Computed values

Task: estimate the r2SCAN result for GaRhO3 (P63/mmc, no. 194).
Answer: Debye mean of the sound speeds 4.32 km/s, highest sound speed in any direction 7.70 km/s, lowest sound speed in any direction 3.72 km/s, acoustic impedance of a polycrystal 51.3 MRayl and least lattice thermal conductivity at 300 K by Cahill's model 1.37 W/(m K)

Task: estimate the r2SCAN result for LiHCl2 (Pmn21, no. 31).
Answer: Debye mean of the sound speeds 2.69 km/s, highest sound speed in any direction 4.61 km/s, lowest sound speed in any direction 1.81 km/s, acoustic impedance of a polycrystal 7.8 MRayl and least lattice thermal conductivity at 300 K by Cahill's model 0.71 W/(m K)

Task: estimate the r2SCAN result for CsLaO2 (P63/mmc, no. 194).
Answer: Debye mean of the sound speeds 2.46 km/s, highest sound speed in any direction 5.03 km/s, lowest sound speed in any direction 1.64 km/s, acoustic impedance of a polycrystal 25.8 MRayl and least lattice thermal conductivity at 300 K by Cahill's model 0.61 W/(m K)

Task: estimate the r2SCAN+rVV10 result for LiSi2P5 (C2/m, no. 12).
Answer: Debye mean of the sound speeds 2.88 km/s, highest sound speed in any direction 8.91 km/s, lowest sound speed in any direction 1.62 km/s, acoustic impedance of a polycrystal 11.2 MRayl and least lattice thermal conductivity at 300 K by Cahill's model 0.77 W/(m K)

Task: estimate the r2SCAN+rVV10 result for Li2HgPb (Fm-3m) (remark: metallic, and in good metals electrons carry most of the heat).
Answer: Debye mean of the sound speeds 1.44 km/s, highest sound speed in any direction 3.01 km/s, lowest sound speed in any direction 0.82 km/s, acoustic impedance of a polycrystal 24.0 MRayl and least lattice thermal conductivity at 300 K by Cahill's model 0.40 W/(m K)

Q: What does r2SCAN+rVV10 give for Hg2Sn3S8 (C2/m, no. 12)?
A: The Debye mean of the sound speeds is 2.05 km/s, the highest sound speed in any direction is 4.84 km/s, the lowest sound speed in any direction is 1.28 km/s, the acoustic impedance of a polycrystal is 21.1 MRayl and the least lattice thermal conductivity at 300 K by Cahill's model is 0.51 W/(m K).

Task: estimate the r2SCAN result for K4MgZnO4 (I222, no. 23).
Answer: Debye mean of the sound speeds 2.52 km/s, highest sound speed in any direction 5.82 km/s, lowest sound speed in any direction 1.57 km/s, acoustic impedance of a polycrystal 15.0 MRayl and least lattice thermal conductivity at 300 K by Cahill's model 0.74 W/(m K)

Q: What does r2SCAN+rVV10 give for ordered GeTe0.5Se0.5 (R3m, no. 160)?
A: The Debye mean of the sound speeds is 1.93 km/s, the highest sound speed in any direction is 4.46 km/s, the lowest sound speed in any direction is 1.33 km/s, the acoustic impedance of a polycrystal is 18.1 MRayl and the least lattice thermal conductivity at 300 K by Cahill's model is 0.44 W/(m K).

Q: What does r2SCAN+rVV10 give for CsPdTlAs2 (Cmcm, no. 63)?
A: The Debye mean of the sound speeds is 1.21 km/s, the highest sound speed in any direction is 2.65 km/s, the lowest sound speed in any direction is 0.71 km/s, the acoustic impedance of a polycrystal is 15.7 MRayl and the least lattice thermal conductivity at 300 K by Cahill's model is 0.26 W/(m K).

Task: estimate the r2SCAN result for cobalt phosphosulphide (CoPS) (Pmn21, no. 31).
Answer: Debye mean of the sound speeds 5.50 km/s, highest sound speed in any direction 8.97 km/s, lowest sound speed in any direction 4.25 km/s, acoustic impedance of a polycrystal 40.5 MRayl and least lattice thermal conductivity at 300 K by Cahill's model 1.36 W/(m K)

Q: What does r2SCAN+rVV10 give for Tl2Cu2HfTe4 (C222, no. 21)?
A: The Debye mean of the sound speeds is 1.47 km/s, the highest sound speed in any direction is 2.78 km/s, the lowest sound speed in any direction is 1.13 km/s, the acoustic impedance of a polycrystal is 20.0 MRayl and the least lattice thermal conductivity at 300 K by Cahill's model is 0.30 W/(m K).